compound; symmetry; case; method; remark; result
H2PO4⁻-induced splitting of the B–O bond in the borosilicate glass model B(OH)F-OSi(OH)3 under aqueous conditions; -; with 3 extra explicit water molecules and 1 M etchant, via an associative route; LC-ωPBE-D3(BJ)/SMD//B3LYP-D4; this method missed its lab check; "Gibbs free energy of the reactant complex relative to the separated reactants at 25 °C 2.9 kJ/mol; relative Gibbs energy of the intermediate adduct (25 °C, separated reactants taken as zero) -26.8 kJ/mol; Gibbs energy of the B–O cleavage/H-transfer transition state TS2 at 25 °C relative to the reactants at infinite separation 19.9 kJ/mol; product-complex free energy at 25 °C, referenced to the free reactants -14.5 kJ/mol"
gas-phase dissociative ionization e⁻ + S(OEt)2 → S(OEt)⁺ + OEt + 2 e⁻; -; -; r²SCAN-D4//ωB97X-D3(BJ); "not checked against measurements; a structure keeps a stray imaginary mode"; reaction threshold energy from thermochemistry at 0 K 10.98 eV
hafnium(IV) oxide (HfO2); Pca21, #29; carbon-for-oxygen substitution adjacent to a carbon-for-oxygen substitution, charge +4, at a 4-fold site of O, C1 symmetry, atom: one of the defect's two C, with 1 C, 2 O and 3 Hf as neighbours; DFT (r2SCAN); -; "single-atom spring constant k_max along the stiffest direction with all other atoms clamped 64.9 eV/Å²; middle eigenvalue of the on-site force-constant matrix with all other atoms held fixed 40.4 eV/Å²; on-site force constant along the softest direction (all other atoms fixed) 21.1 eV/Å²"
free-standing Hf0.5Zr0.5O2 slab (parent phase: polar orthorhombic Pca21, orientation: (100), cation layers: 6); -; polar axis c, Hf and Zr in alternate planes, 1×2 cell, bare, doped with 1 N for O and 1 F for O per 51 Å² cell, dopants in the middle layers; PBEsol on r²SCAN+rVV10 geometries; "not checked against measurements; the doped film is only metastable; its sign can depend on which middle layer the dopants took"; Δ(ΔE_vac) on doping (higher minus lower vacuum-level face of the undoped film) -0.39 eV
the reaction H2* → 2 H* on Ru(0001) precovered with 2.5 (MeCp) per nm²; -; 1.59 nm² cell; harmonic transition-state theory on RPBE//rev-vdW-DF2; -; "log10 k_b (s⁻¹ per site, unit coverages) at 300 °C 6.5; log₁₀ of the reaction probability per gas-surface collision at 300 °C, without blocking by the layer -1.7"
initially bare NiSi(010), in the setting Pnma, whose b is the shortest axis, after adsorbing 3.5 O per nm²; -; removal of one surface atom as NiO(g), 1.13 nm² cell; RPBE//r²SCAN+rVV10; "not checked against measurements; a rebuilt layer, which a real surface needn't reach; an upper bound; the starting surface has a lower form"; energy cost of removal at the easiest site found, with any ligands abstracted from the surface 6.96 eV
β-Si3N4(0001) with 6.0 NH2 and 6.0 NH per nm²; -; "etch step (*N)2SiF2 + HF(g) → (*N)SiF3 + *NH (HF breaking the Si-N back bond; once the site has reacted with 1 HF; the site also has a dative bond to *NH2), 1.50 nm² cell"; RPBE//r²SCAN+rVV10; not checked against measurements; "E_ads of the reactant prior to reaction (more negative = stronger binding) -0.55 eV; ΔE_rxn (separated reactants → product) -0.46 eV"
amorphous In-Ga-Zn oxide (In:Ga:Zn = 2:1:1); -; "Zn atom (bonded to 4 O; 2.52 Å from the defect) at an O vacancy with one H 2.9 Å away (charge -1; as H on metal; the missing O was bonded to 2 In, 1 Ga and 1 Zn; the metals nearest to the vacant site are Ga at 1.6 Å, In at 1.9 Å, Zn at 2.3 Å, In at 2.3 Å and Zn at 3.0 Å)"; DFT (r2SCAN); "such values missed their lab check; a learned potential made the glass; it may ionize in a larger cell; metals trap two of the electrons, and in HSE06 such forms are almost never as stable as charge +1"; "⁶⁷Zn quadrupole coupling C_Q (eQV_zz/h) 23.0 MHz; quadrupole asymmetry parameter η 0.24"
scission of surface-bound SiI3CH2CHCH2 into surface-bound CH2CHCH2 and SiI3 on the Co/Si termination of CoSi2(110); -; -; harmonic transition-state theory on optB88-vdW//rev-vdW-DF2; the same calculation in rev-vdW-DF2 missed its lab check on barriers; "log10 of the rate constant of the forward reaction in s⁻¹ at 200 °C 1.4; log10 of the rate constant of the forward reaction in s⁻¹ at 300 °C 3.6; log10 of the rate constant of the forward reaction in s⁻¹ at 400 °C 5.2; log10 k_b (s⁻¹ per site, unit coverages) at 300 °C -3.4; log10 of the fraction of gas-phase collisions with the surface that lead to reaction at 300 °C -1.3"
wurtzite AlN in which Ti replaces 8.33% of the cations and C replaces 8.33% of the anions; -; unstressed, one Al44Ti4C4N44 SQS, +P to −P along the lowest unconstrained path located, 48 f.u. switched; r²SCAN+rVV10; not checked against measurements; energy barrier for polarization reversal 84.1 meV per formula unit
Si(100) 2×1 with both atoms of every dimer bearing one Cl; -; "etch step (*Si)SiCl3 + *Si-Cl → *Si-*Si + SiCl4(g), where the two that stay were already bonded before the step (SiCl4 leaving, with a neighbour's Cl; once the site has reacted with 2 Cl2; Ge in place of one of the site's Si neighbours), in-plane supercell area: 1.18 nm2"; rev-vdW-DF2//r²SCAN+rVV10; "r2SCAN+rVV10 missed its lab check on desorption; a better way to the gas may need less; a ligand bridges two atoms, which the equation doesn't show; includes the strain of a crowded layer; other bonds change too"; E_des(product) 0.32 eV
gaseous SiH(OH); -; name: hydrido(hydroxo)silicon; binary-encounter-Bethe (BEB) theory on G0W0 levels//ωB97X-D3(BJ); not checked against measurements; "rate coefficient for ionization by electron impact (Maxwell–Boltzmann distribution, k_BT_e = 2 eV) 2.9e-16 m³/s; rate coefficient for ionization by electron impact (Maxwell–Boltzmann distribution, k_BT_e = 3 eV) 1.9e-15 m³/s; rate coefficient for ionization by electron impact (Maxwell–Boltzmann distribution, k_BT_e = 5 eV) 1e-14 m³/s; rate coefficient for ionization by electron impact (Maxwell–Boltzmann distribution, k_BT_e = 10 eV) 4.7e-14 m³/s"
gas-phase reaction [Zn(SiH3)2]2 → 2 Zn(SiH3)2; -; -; a collision-limit estimate on PBE0-D3(BJ); "not checked against measurements; at the collision or kT/h limit"; upper-limit estimate of log10(k_∞ / s⁻¹) at T = 300 °C 13.1
Sn on Ti's site in amorphous Ti35Al15N50; -; mean over sites; RPBE on r²SCAN geometries; "not checked against measurements; a learned potential made the glass"; energy of substitution with Sn and Ti chemical potentials taken from the bulk elements 4.07 eV
low-density amorphous InGaZnO4 (5.53 g/cm³); -; "O atom (neighbours Ga at 1.86 Å (which has 4 O), In at 2.10 Å (4 O), In at 2.12 Å (5 O); 2.66 Å from the defect) at an O vacancy holding one H (charge 0; as H on metal; the missing O was bonded to 1 In, 1 Ga and 1 Zn; nearest metals Ga at 1.7 Å, Zn at 2.2 Å, In at 2.3 Å, Ga at 2.8 Å and Ga at 3.3 Å)"; HSE06 on r²SCAN geometries; "a learned potential made the glass; it may ionize in a larger cell; this form is never the stable one in HSE06"; "N_s↑ − N_s↓ in the atom's PAW sphere 0.010 electrons; p-orbital spin population in the atom's PAW sphere 0.061 electrons"
the reaction SiH2I2* → SiHI2* + H* on Si-terminated tetragonal WSi2(112) precovered with 4.0 N(CH3)2 per nm²; -; 1.24 nm² cell; rev-vdW-DF2; "this method missed its lab check on clean surfaces' barriers; the barrier may be too low, as DFT didn't follow the whole path"; "E_a from the adsorbed reactant 0.72 eV; E_a of the reverse step, with the products adsorbed apart as the reference 1.13 eV; E_TS − E(gas-phase reactant) 0.35 eV"
Si(NHSiH3)(OH)2-NHSiH3 + HO2⁻ (O-O intact) in aqueous solution, Si-N bond cleavage (silicon nitride cluster model); -; with 3 extra explicit water molecules and 1 M etchant, via an associative route; LC-ωPBE-D3(BJ)/SMD//B3LYP-D4; this method missed its lab check; "Gibbs free energy of the reactant complex relative to the separated reactants at 25 °C -7.5 kJ/mol; activation free energy from the separated reactants to the first transition state (Si–O bond formation) at 25 °C 35.3 kJ/mol; Gibbs free energy of the first intermediate (adduct) relative to the separated reactants at 25 °C 17.7 kJ/mol; G(TS2) − G(separated reactants) for H transfer at 25 °C 51.7 kJ/mol; Gibbs free energy of the second intermediate (adduct) relative to the separated reactants at 25 °C 29.4 kJ/mol; Gibbs free energy of TS3 (Si-N bond cleavage) relative to the separated reactants at 25 °C 34.6 kJ/mol"
the gas-phase protolysis WO2(OH)Cl + H2O → WO2(OH)2 + HCl; -; -; PBE0-D3(BJ)//ωB97X-D3(BJ); the same calculation in ωB97M-V missed its lab check on transition metals' reaction enthalpies; ΔH_r(T = 298 K) 21.2 kJ/mol
Si atom replacing Mo at the coincident-lattice interface between tetragonal MoSi2(110) and the (001) face of TiN; -; 1.06 nm² per antisite atom, 6:12 surface unit cells, rotation angle 1.7°, misfit strains of 2.7% and -3.8% taken up by TiN; DFT (r2SCAN); "not checked against measurements; an idealized interface, with no sites tried inside the TiN"; free-surface segregation energy from a substitutional site in bulk MoSi2 (negative if bound) (antisite atom on the TiN fracture surface) -3.28 eV
Cl on O's site in amorphous Ga-Zn oxide (Ga:Zn = 1:1); -; at an O site originally bonded to Ga at 1.85 Å, Ga at 1.89 Å, Zn at 1.97 Å, Fermi level at the conduction band minimum, against ½Cl2 and ½O2; DD-PBE0; "a learned potential made the glass; not checked against measurements; one site in one model"; E_f (q = +1) 2.96 eV
tetragonal strontium titanium trioxide; I4/mcm, #140; rhenium-for-titanium substitution, total spin moment of 1 μB in the +2 charge state and 2 μB in the +1 charge state; hybrid DFT (HSE06); "depends on the cell's size; may include a distortion of the host itself; such values missed their lab check"; "Franck–Condon relaxation energy in charge state +2 after a vertical transition from charge state +1 0.94 eV; Huang-Rhys parameter for charge state +2, from the relaxed geometry of charge state +1 17; energy of the effective phonon mode at charge +2, 1D configuration coordinate for the +2/+1 transition 47 meV; Franck–Condon relaxation energy in charge state +1 after a vertical transition from charge state +2 0.91 eV; Huang-Rhys parameter for charge state +1, from the relaxed geometry of charge state +2 16; energy of the effective phonon mode at charge +1, 1D configuration coordinate for the +2/+1 transition 47 meV"
a-In-Ga-O (cation ratio In:Ga = 1:5); -; O atom (neighbours Ga at 1.86 Å (which has 5 O), Ga at 1.89 Å (5 O), In at 2.11 Å (6 O)), no defects, quench #4, broadening = 1 eV, energy calibrated to expt. ZnO peak; r²SCAN with half a core hole; "not checked against measurements; a learned potential made the glass"; "oxygen K-edge photoabsorption cross section at peak 1 of 3 1.18 Mb; O K-edge XAS intensity at the top of peak 2 of 3 (as a cross section) 1.03 Mb; O K-edge XANES peak cross-section (peak 3 of 3) 1.02 Mb"
freestanding (0001)-oriented film of wurtzite GaN (P63mc, 7 cation layers thick); -; 2×2 cell, 3 pairs of OH⁻ (+ face) and H⁺ (− face), 1 Ga → Sc per 35 Å² cell, dopants in the outermost cation plane at the − face; one-shot HSE06 on r²SCAN+rVV10 orbitals and geometries; the same calculation in r2SCAN+rVV10 missed its lab check; E_seg relative to the middle of the film (negative means favorable) 0.058 eV per Sc
monoclinic zirconium(IV) oxide; -; scandium-for-zirconium substitution adjacent to a niobium-for-zirconium substitution, charge 0, atom: Sc with 7 O at 2.06 to 2.28 Å, part of the defect; PBEsol ΔSCF on r²SCAN geometries; such values missed their lab check, which had only other elements; Sc 2p core-level shift with respect to Sc_Zr in the -1 charge state 0.28 eV
wurtzite aluminium nitride; P63mc, #186; titanium-for-aluminum substitution, charge -1, spin 1, about C3v symmetry, nucleus: N with 3 Al at 1.84 Å and 1 Ti at 2.22 Å, 2.22 Å from the atom with the most spin; hybrid DFT (HSE06); -; "smallest-magnitude principal value of the ¹⁴N hyperfine tensor -2.24 MHz; principal component of A(¹⁴N) with the second-largest magnitude -2.24 MHz; A(¹⁴N) principal value (largest in magnitude) -3.23 MHz; core contribution to A_iso(¹⁴N) -0.07 MHz"
a-Ga-Zn-O (cation ratio Ga:Zn = 5:1); -; "Ga atom (bonded to 4 O; 3.51 Å from the defect) at an O vacancy holding one H (charge -1; as H on metal; the missing O was bonded to 2 Ga and 2 Zn; nearest metals Zn at 1.6 Å, Ga at 1.8 Å, Ga at 2.1 Å, Zn at 2.2 Å and Ga at 3.2 Å)"; LAK on r²SCAN geometries; "such values missed their lab check; a learned potential made the glass; metals trap two of the electrons"; ⁷¹Ga NMR quadrupolar coupling parameter C_Q 15.6 MHz
O interstitial defect in the vicinity of the monoclinic HfO2(001)/a-SiO2 interface; -; 2.2 Å into the monoclinic HfO2 from interface 1, bonded to 2 Hf + 1 O at charge +2, bonded to 2 Hf + 1 Si at charge -2; hybrid DFT (HSE06); "one site in one model; its depth differs with its charge; this method missed its lab check"; one third of the trace of the 17O hyperfine tensor A, atom with the most spin, charge state +1 -50.4 MHz
Ti-for-Co substitution at the coincidence-site-lattice interface of CoSi2(111) (Si-terminated) and TaN(0001) (WC-type, Ta-terminated); -; areal solute density 1/0.86 nm⁻², commensurate 7:12 surface cells, θ = 10.9°, ε(TaN) = -2.2%, -2.2%; DFT (r2SCAN); "not checked against measurements; an idealized interface, with no sites tried inside the TaN"; segregation energy from its most stable form, off the lattice sites beside an empty Co site, in bulk CoSi2 (negative if bound) (most stable site) -0.71 eV
excess Ag atom in non-crystalline AlN; -; charge: +1, configurational average over supercells; DFT (r2SCAN); a learned potential made the glass; "QTAIM charge of Ag at the transition state of migration 0.11 e; transition-state total magnetic moment for migration 0.0 μ_B; Ag nearest-neighbor distance at the top of the migration barrier 2.18 Å; elastic strain energy of the glass network at the migration transition state 2.25 eV"
amorphous In-Zn oxide (In:Zn = 2:1); -; "Zn atom (bonded to 4 O and 1 H; to 5 O without the defect; 2.14 Å from the defect) at an O vacancy holding one H (charge +1; as H on metal; the missing O was bonded to 2 In and 2 Zn; nearest metals Zn at 2.2 Å, Zn at 2.3 Å, In at 2.3 Å, In at 2.6 Å and In at 3.0 Å)"; HSE06 on r²SCAN geometries; "such values missed their lab check; a learned potential made the glass"; ⁶⁷Zn quadrupole coupling C_Q (eQV_zz/h) 18.8 MHz
CH4 adsorbed on Al-terminated Al3Ta(110) precovered with 8.6 CH3 per nm²; -; 1.4 nm² cell; RPBE//rev-vdW-DF2; "the same calculation in rev-vdW-DF2 missed its lab check on clean surfaces; the layer has a lower arrangement that the search missed"; "adsorbate binding energy (negative = attractive) 0.05 eV; ΔE_ads relative to the clean surface (positive = weaker adsorption) 0.01 eV"
NH4⁺-assisted cleavage by F⁻ of the Si–Ge bond in a SiH3-GeH3 cluster representing SiGe in water; -; associative route in 1 M pre-associated etchant with 3 extra explicit solvent waters; ωB97M-V/C-PCM//B3LYP-D4; this method missed its lab check; product-complex free energy at 25 °C, referenced to the free reactants -23.6 kJ/mol